DFT results

## (100) monoclinic BiCoZr3 surface in P21/m, film 13.5 angstroms in thickness
r2SCAN results
surface energy per unit area: 1.09 J m⁻²

## (110) tetragonal CuPtCo surface in P4mm, film 7.6 angstroms in thickness
WC results
remark: doubtful: it includes the strain energy of another functional's geometry
surface energy per unit area: 2.38 J m⁻²